amorphous Si3N4 with 4.3 NH2 and 4.3 NH per nm², etch step (*N)2(*NH)Si(NH2) + HF(g) → (*N)2(*NH)SiF + NH3(g) (HF replacing NH2), at the Si that starts bonded to N at 1.71, N at 1.71, N at 1.81 and N at 1.85 Å, whose 1.71 Å bond breaks, 1.16 nm² cell / r2SCAN+rVV10 (remark: this method missed its lab check on barriers; its edge-sharing tetrahedra may be unusually reactive; one patch of a glass that a learned potential made; one site of one small amorphous model; other bonds change too; the surface is metastable, as it has a lower form) / activation barrier (from an intermediate): 0.97 eV / TS energy relative to isolated reactants: 0.11 eV / back-reaction barrier from an intermediate: 2.01 eV / overall reaction barrier, taken as the greatest climb from any state to a later one on the energy profile including desorption: 0.98 eV
Si(100)-(2×1) with H-Si-Si-H surface dimers (one H per dimer atom), reaction Si-H* + Hf(MeCp)2Me(OMe) → Si-Hf(MeCp)2(OMe)* + CH4 (Hf(MeCp)2Me(OMe) = methoxo(methyl)bis(methylcyclopentadienyl)hafnium), 1.18 nm² supercell / HSE06-D3(BJ)//r2SCAN+rVV10 (remark: r2SCAN+rVV10 missed its lab check on barriers) / activation barrier from the adsorbed state: 1.30 eV / ETS relative to the separated reactants: 0.46 eV
α-quartz SiO2(10-10) with 7.6 vicinal silanols per nm², etch step (*O)3Si(OH) + HCl(g) → (*O)3SiCl + H2O(g) (HCl replacing OH), 1.31 nm² surface cell / HSE06-D3(BJ)//r2SCAN+rVV10 with a ωB97M-V cluster correction (remark: r2SCAN+rVV10 missed its lab check on barriers) / activation energy from the adsorbed state: 1.44 eV / TS energy relative to isolated reactants: 1.03 eV / E(TS) − E(adsorbed products): 1.06 eV
Si0.5Ge0.5(100)-(2×1), with one H on each dimer atom, etch step (*Ge)SiF3 + HF(g) → *GeH + SiF4(g) (HF breaking the last Si-Ge back bond; once the site has reacted with 2 HF), initial bond lengths at one Si site: Si–F 1.58, 1.59, 1.59 Å, Si–Ge 2.37 Å, cell area 1.22 nm² / ωB97M-V//r2SCAN+rVV10 with a CCSD(T) cluster correction (remark: r2SCAN+rVV10 missed its lab check on barriers; one random arrangement of the alloy) / activation energy from the adsorbed state: 1.77 eV / transition state energy with respect to the separated reactants: 1.52 eV / reverse reaction barrier with the products still adsorbed: 3.20 eV
hydroxylated monoclinic HfO2(-111) surface with terminal and bridging OH densities of 2.3 and 2.3 nm⁻², respectively, reaction O-H* + O-HfI3* → (O)2HfI2* + HI (later ligand exchange; following O-H* + HfI4 → O-HfI3* + HI; the grafted Hf is bonded to two O and one OH of the surface), 1.31 nm² surface cell / rev-vdW-DF2//r2SCAN+rVV10 (remark: r2SCAN+rVV10 missed its lab check on barriers) / activation energy: 1.12 eV / reverse activation barrier measured from the adsorbed final state: 0.18 eV / energetic span of the reaction path, desorption included (largest rise from any state to a later one): 1.66 eV
TiN(100) (clean surface), reaction InMe3 → C3H8In* + H* (by C-H scission, with the H going to the surface's N; InMe3 = trimethylindium), 1.16 nm² supercell / r2SCAN+rVV10 (remark: this method missed its lab check on barriers) / activation barrier from the adsorbed state: 1.29 eV / ETS relative to the separated reactants: -0.19 eV
otherwise clean Ge(001)-2×1 in which one P atom replaces the first atom's dimer partner, reaction H* + H* → H2(g) (recombinative desorption) at neighbouring atoms of two dimers in one row (Ge-H and Ge-H), 2.56 nm² surface cell / RPBE//r2SCAN+rVV10 (remark: r2SCAN+rVV10 missed its lab check on barriers) / activation energy: 1.39 eV / reverse activation barrier measured from the adsorbed final state: 0.49 eV
fluorinated α-Al2O3(0001), with 15.3 F per nm², ligand transfer F* + HCl → Cl* + HF, which hands Cl to a top Al atom (originally bonded to 3 O and 3 F), 1.37 nm² cell / ωB97M-V//r2SCAN+rVV10 (remark: r2SCAN+rVV10 missed its lab check on barriers; a lower path may exist) / activation energy from the adsorbed state: 3.36 eV / transition state energy with respect to the separated reactants: 3.22 eV / reverse reaction barrier with the products still adsorbed: 2.28 eV / effective barrier including desorption, defined as the largest rise from any state to a later state: 3.36 eV